PBEsol ΔSCF on r²SCAN+rVV10 geometries predicts that a Zn atom (bonded to 3 Ir of the surface) of the adsorbed product of the step ZnEt* → Zn* + Et* (earlier: ZnEt2 dissociates at its bond to Et) on bare Ir(111) (coverage 0.98 per nm²) (remark: not checked against measurements; the product may have lower forms) has a core-level Zn 2p3/2 binding-energy shift (relative to Zn bonded to 2 C in gaseous ZnEt2, after adding the adsorbate-free surface's work function) of -1.62 eV.
r²SCAN+rVV10 predicts that the removal of one surface atom as MoF4(g) on initially bare Mo(110), after adsorbing 28.6 F per nm² (0.84 nm² cell) (remark: not checked against measurements; a rebuilt layer, which a real surface needn't reach; an upper bound) has a minimum removal energy over the sites sampled, any ligands coming from the surface of 2.79 eV.
r²SCAN+rVV10 predicts that the reaction Al-O + NH3 → Al-NH2 + H-O of one molecule with one Al-O bond in HfAl₂O₅ in the amorphous state (at a representative 1.79 Å Al–O bond, with the attacked Al coordinated by 4 O, and the leaving O by 1 Al and 2 Hf at 120° and 128° to that bond) (remark: this method missed its lab check on reaction energies; a learned potential made the glass; other bonds change too; the search is unsure in glasses with a metal; the attacked bond doesn't fully break) has a reaction free energy (25 °C, 1 bar of each gas) of 2.11 eV, a reaction free energy (400 °C, 1 bar of each gas) of 2.78 eV and a reaction free energy (900 °C, 1 bar of each gas) of 3.64 eV.
r2SCAN gives a Zn atom (bonded to 4 O; 3.59 Å from the defect) at an O vacancy (charge +2; the missing O was bonded to 2 In, 1 Ga and 1 Zn; nearest metals Ga at 2.1 Å, In at 2.2 Å, In at 2.7 Å, Zn at 2.9 Å and Ga at 3.1 Å) in amorphous InGaZnO4 of low density (4.75 g/cm³) (remark: such values missed their lab check; a learned potential made the glass; includes a lasting rearrangement of the glass) a ⁶⁷Zn quadrupole coupling constant (C_Q) of -17.5 MHz and a η (EFG) of 0.87.
r²SCAN+rVV10 predicts that the etch step (*O)3Si(NH2) + HF(g) + NH3(g) → (*O)2SiF(NH2) + *OH + NH3(g) (HF breaking the Si-O back bond, with NH3 as the proton's relay) on α-cristobalite SiO2(101) with 4.9 NH2 per nm² (1.63 nm² slab model) (remark: the surface is metastable, as it has a lower form) has a slab HOMO energy vs. vacuum before the reaction step of -5.93 eV, a lowest unoccupied level of the slab relative to the vacuum level before reaction of -0.50 eV, a top of the slab's occupied states relative to vacuum at the end of the step, with any evolved gas removed of -5.93 eV and a lowest unoccupied orbital energy ε_LUMO of the slab relative to E_vac (post-step, any volatile product removed) of -0.69 eV.
r2SCAN gives a free-standing 3.93 nm thick (100) film of Cu (Fm-3m) (22 atomic layers) (remark: this method missed its lab check on elements' work functions) a work function of 4.53 eV.
PBEsol gives the antipolar Pbca phase of HfO₂ (epitaxially strained to the (101) plane of the polar phase at +1% biaxial strain, in its own lowest-energy orientation) (remark: not checked against measurements) a relative energy (polar Pca2_1 film = 0) of -13.3 meV per formula unit.
transition-state theory on RPBE//r²SCAN+rVV10 gives the reaction GeH3CH3(g) → GeH2CH3* + H* (dissociative adsorption) at neighbouring atoms of two dimers in one row (bare Si and bare Si) on clean Si(001)-2×1 (2.36 nm² cell) (remark: r2SCAN+rVV10 missed its lab check on barriers) a log10 of the gas-surface reaction rate in s⁻¹ per free site at a reactant gas pressure of 1 Torr and 400 °C of -0.9, a log10 of the gas-surface reaction rate in s⁻¹ per free site at a reactant gas pressure of 1 Torr and 600 °C of -0.2, a log10 of the gas-surface reaction rate in s⁻¹ per free site at a reactant gas pressure of 1 Torr and 800 °C of 0.3 and a log10 of the gas-surface reaction rate in s⁻¹ per free site at a reactant gas pressure of 1 Torr and 1000 °C of 0.7.
transition-state theory on optB88-vdW//r²SCAN+rVV10 gives the reaction Hf(NEtMe)4 → Hf(NEtMe)3* + NEtMe* (Hf(NEtMe)4 = tetrakis(ethylmethylamido)hafnium) on clean W(110) (1.13 nm² surface unit cell, gas-phase pressure of 10 Pa) (remark: r2SCAN+rVV10 missed its lab check on sticking probabilities; crowded by its periodic images; the product can fall back, so it assumes a further step that takes 1 s; with estimated vibrations) a log₁₀ of the net reaction rate per surface site (s⁻¹) at 150 °C, side reactions ignored of 2.5, a log₁₀ of the net reaction rate per surface site (s⁻¹) at 250 °C, side reactions ignored of 2.0, a log₁₀ of the net reaction rate per surface site (s⁻¹) at 350 °C, side reactions ignored of 1.6 and a log₁₀ of the net reaction rate per surface site (s⁻¹) at 450 °C, side reactions ignored of 1.4.
r²SCAN+rVV10 predicts that a Ru self-adatom on Ru(0001) with 25 at.% Ir in the outermost layer (remark: functionals disagree on its spin; the added element's arrangement is assumed) has a minimum adatom–Ru distance in the ground-state adsorption geometry of 2.38 Å, an adatom height at the lowest-energy site, relative to the outermost atom of the clean surface of 1.70 Å, a Bader charge q in the most favorable site of 0.03 e and an unsigned Hirshfeld spin moment of the adatom in its ground-state adsorption site of 1.25 μ_B.
DD-PBE0 on HSE06 geometries predicts that Cu on Si's site in 4H-SiC (P63mc) (4H polytype, charge -2, spin 1/2, on the hexagonal site of Si, about Cs symmetry) has a summed spin population Σρ(C) of 0.54 electrons, a summed spin population Σρ(Cu) of 0.40 electrons and a summed spin population Σρ(Si) of 0.06 electrons.
LAK on r²SCAN geometries gives an O atom (bonded to 2 Ga and 2 Zn; 2.07 Å from the defect) at interstitial H (charge +1; as a hydroxyl; nearest metals Zn at 2.4 Å, Zn at 2.5 Å, Ga at 2.6 Å, Zn at 2.7 Å and In at 2.7 Å) in amorphous In-Ga-Zn oxide (In:Ga:Zn = 1:3:2) (remark: such values missed their lab check; a learned potential made the glass) a ¹⁷O quadrupolar coupling constant C_Q of 3.02 MHz.
scalar-relativistic LDA predicts that an isolated pair of neutral Tl and Bi atoms (lowest electronic state found, classical scattering by the repulsive part of the potential, by centre-of-mass energy) (remark: not checked against measurements) has a transport cross section at 100 eV of 6.27 Å², a transport cross section at 300 eV of 4.24 Å², a transport cross section at 1000 eV of 2.54 Å² and a transport cross section at 3000 eV of 1.46 Å².
r²SCAN + SOC predicts that LiIrIn₂ (No. 225) (remark: not checked against measurements) has a ρ₀λ figure of merit in the constant-mean-free-path approximation of 10.2 ×10⁻¹⁶ Ω m².
CCSD(T)//PBE0-D3(BJ) gives the gas-phase reaction AsEt3 + NH3 → AsEt2(NH2) + C2H6 (remark: not checked against measurements; the barrier from the reactants' complex may be much higher) a one-step enthalpic barrier at 298 K, measured from the isolated reactants of 266.6 kJ/mol.
DD-r²SCAN gives a Si–H defect pair (Si_Al–Hᵢ) in alpha-Al₂O₃ (No. 167) (global-minimum configuration found for each charge state) (remark: the supercell may bias an open shell's anisotropy; not checked against measurements) a lowest principal value of the force dipole tensor at defect charge q = -1, Fermi level at the top of the valence band (positive when it dilates the crystal) of 9.8 eV, an intermediate principal value of the elastic dipole tensor (positive = expansive) for charge state -1, Fermi level at the VBM of 21.2 eV and a maximum principal elastic dipole, charge -1, EF − E_VBM = 0 (positive for expansion) of 21.2 eV.
CCSD(T)//ωB97X-D3(BJ) gives the gas-phase dissociation Sn(OMe)2 → Sn(OMe) + OCH3 (remark: not checked against measurements) a ΔE_diss(0 K) of 3.61 eV.
r²SCAN ΔSCF on r²SCAN+rVV10 geometries gives an O atom (bonded to 2 Ge of the surface) of reacted O2 (split into 2 × O (on Ge)) on bare Ge(100), with buckled dimers (p(2×2)) (coverage 0.78 per nm²) (remark: other products may be lower) an EB(O 1s) (adsorbate-free surface E_vac = 0, calibrated to one experimental line) of 534.55 eV.
r2SCAN predicts that one H trapped in an O vacancy in amorphous Ga₂O₃ (defect charge 0, three Ga–H bonds of 1.71, 1.91 and 2.02 Å, nearest O at 2.31 Å from H) (remark: a learned potential made the glass) has a H Bader charge of -0.49 e.
transition-state theory on optB88-vdW//r²SCAN+rVV10 predicts that the reaction C2H3O2* → C2H3O* + O* at a full inhibitor layer of acetic acid (bound by AcOH → C2H3O2* + ½ H2; 6.8 per nm²) on bare Co(0001) (1.47 nm² cell) (remark: r2SCAN+rVV10 missed its lab check on layers' densities and losses; faster ways of decomposing weren't searched; other bonds change too; the product can fall back, so it assumes a further step that takes 1 s; the products may lie far above their lowest places) has a log₁₀ of the net reaction rate per surface site (s⁻¹) at 150 °C, side reactions ignored of -12.2, a log₁₀ of the net reaction rate per surface site (s⁻¹) at 250 °C, side reactions ignored of -9.9, a log₁₀ of the net reaction rate per surface site (s⁻¹) at 350 °C, side reactions ignored of -8.3 and a log₁₀ of the net reaction rate per surface site (s⁻¹) at 450 °C, side reactions ignored of -7.1.
r²SCAN+rVV10 predicts that Ta(NMe2)5 adsorbed on bare AlN(10-10) (coverage 0.59 per nm², reacted: split into TaC8H24N4 (on Al and N) and C2H6N (on Al), 1 Ta-N bond opened) (remark: not checked against measurements; other products may be lower) has a reactive adsorption energy relative to the gas-phase molecule (negative = exothermic) of -5.15 eV.
PBE0-D4//rev-vdW-DF2 gives solid Al(OtBu)3(C2H7N) (C2H7N has SMILES CNC) (molecular crystal, P21/c, Z = 4 per primitive cell, hypothetical packing taken from the Ga analogue, ordered model of a disordered structure) (remark: the same calculation in rev-vdW-DF2 missed its lab check on differences between like compounds) a sublimation energy at 0 K without ZPE of 101.9 kJ/mol, a heat of sublimation at 298 K (approximated as static energy − 2RT) of 96.9 kJ/mol and a D4 London dispersion contribution to the sublimation energy (no vibrations) of 105.1 kJ/mol.
BEEF-vdW on rescaled rev-vdW-DF2 geometries gives Ru in place of one Al atom in the top plane of the Al/Ir-terminated IrAl(110) surface (remark: the same calculation in rev-vdW-DF2 missed its lab check on pure metals) a substitutional energy of Ru at the Al site (μ_Ru and μ_Al from the pure solids) of 3.11 eV and a segregation energy relative to the equivalent site 4.4 Å below the surface (negative if this site is favored) of -0.86 eV.
HSE06 predicts that an interstitial C atom (Cᵢ) in β-Si₃N₄ (No. 176) (charge +3, spin 1/2, about Cs symmetry, nucleus: N with 1 C at 1.43 Å and 3 Si at 1.86 to 1.89 Å, 1.43 Å from the atom with the most spin, mean of 2 alike) has an integrated p spin density inside the atomic PAW sphere of 0.022 electrons.